rhombohedral ordered In0.5Ga0.5S0.75Se0.25 (space group #160) ((0001) in-plane biaxial strain of +1%) was studied in r2SCAN0, where its calculated electronic band gap equals 2.37 eV.

tetragonal Nb3RuMo4 (space group #123) was studied in rMS-RPBEl, where its calculated electronic band gap equals 0.00 eV.

In the lab, Rb (Im-3m) shows a band gap of 0 eV (a metal, no gap). cubic Rb (space group #229) was studied in r²SCAN, where its calculated electronic band gap equals 0.00 eV.

Within HISS, ZrHfGe2Sb2 (space group P4mm) (on the lattice of ZrNbGe2Sb2) is found to have a calculated electronic band gap of 0.00 eV.

Within r2SCANh, KTlCu4Nb2S8 (space group Pm) is found to have a calculated electronic band gap of 2.49 eV.

In experiments on SnO2 (P42/mnm), the band gap is 3.7 eV (n-type). Within HSE, cassiterite (SnO2) (uniaxial strain ∥ [100]: +1.2%) is found to have a calculated electronic band gap of 2.84 eV.

In the lab, RuGa2 (Fddd) shows a band gap of 0.42 eV. orthorhombic RuGa2 (space group #70) was studied in GGA-PBEsol (remark: doubtful: the gap is so narrow that the bands may be crossed or inverted), where its calculated electronic band gap equals 0.14 eV.

Within HSEsol, SrGe2 (space group I41/amd) is found to have a calculated electronic band gap of 0.00 eV.

Within rVV10, trigonal ordered GeI0.5Br1.5 (space group #164) is found to have a calculated electronic band gap of 1.83 eV.

orthorhombic BeZnTe2 (space group #31) (uniaxial strain ∥ [001]: -1.2%) was studied in r2SCAN0, where its calculated electronic band gap equals 3.49 eV.

Within SCAN+rVV10, orthorhombic HgBe3S2Se2 (space group #25) ((001) in-plane biaxial strain of +1.6%) is found to have a calculated electronic band gap of 1.89 eV.

Within HSE, orthorhombic Cs4BiAsSb4 (space group #42) is found to have a calculated electronic band gap of 0.65 eV.

Within HSE, K3RbIn2Sb2 (space group Pm) (on the lattice of K3RbAg2Sb2) is found to have a calculated electronic band gap of 0.00 eV.

Within HSE, orthorhombic TiWCN (space group #31) is found to have a calculated electronic band gap of 0.00 eV.

In experiments on unstrained GeS (Pnma), the band gap is 1.8 eV (300 K). GeS (space group P3m1) (+1% biaxial strain in the (0001) plane) was studied in HSE12s, where its calculated electronic band gap equals 0.91 eV.

Within HSE, CsRbAu2Se2 (space group Amm2) is found to have a calculated electronic band gap of 2.56 eV.

Within LDA, Mn2CoIn (space group F-43m) (-1.5% biaxial strain in the (111) plane) (remark: not the ground state) is found to have a calculated electronic band gap of 0.00 eV.

Experiment gives ZnCu2SiS4 (Pmn21) a band gap of 3.25 eV (orthorhombic, wurtzite-derived). Within r²SCAN, orthorhombic ZnCu2SiS4 (space group #31) is found to have a calculated electronic band gap of 1.79 eV.

Within HSE, rhombohedral ThOsH6 (space group #166) is found to have a calculated electronic band gap of 3.21 eV.

tetragonal MgAg2GeSe4 (space group #121) (with the lattice vectors of MgAg2SnSe4) was studied in HSE, where its calculated electronic band gap equals 1.10 eV.

Within HSEsol, monoclinic ordered In0.5Al1.5NP (space group #8) (remark: doubtful) is found to have a calculated electronic band gap of 0.30 eV.

Within r²SCAN, tetragonal K2PdH2 (space group #139) is found to have a calculated electronic band gap of 1.17 eV.

monoclinic Sr2PdPtSb2 (space group #7) (with the lattice vectors of Sr2PdPtAs2) was studied in rev-vdW-DF2, where its calculated electronic band gap equals 0.00 eV.

Within r2SCAN+SOC, tetragonal LaRh2B2O (space group #139) (+1.5% shear deformation between [110] and [001]) is found to have a calculated electronic band gap of 0.00 eV.